Simulation summary

Within r2SCAN, ordered Hg0.25Cd0.75S0.5Se0.5 (P3m1) (-1% (0001) biaxial strain) is found to have a strain energy of 1.764 meV/atom and a mean in-plane stress σ∥ (positive = tensile) of -0.902 GPa. Within PBEsol, gallium antimonide (+0.8% strain applied along the [001] axis) is found to have a strain energy of 0.292 meV/atom and a uniaxial tensile stress (negative in compression) of 0.460 GPa.